DFT results

| Crystal | System | Theory | A(¹³C) principal value (smallest in magnitude) [MHz] | A(¹³C) principal value (second largest in magnitude) [MHz] | A(¹³C) principal value (largest in magnitude) [MHz] | Core-polarization correction to the ¹³C Fermi-contact hyperfine coupling [MHz] |
|---|---|---|---|---|---|---|
| diamond (C) | Mg–H complex (Mg(C)–H(i)), charge +1, spin 1, about C3v symmetry, nucleus: C with 3 C at 1.47 to 1.53 Å and 1 Mg at 1.83 Å, with the most spin, mean of 3 alike | HSE06 | 3.87 | 4.24 | 79.3 | -29.7 |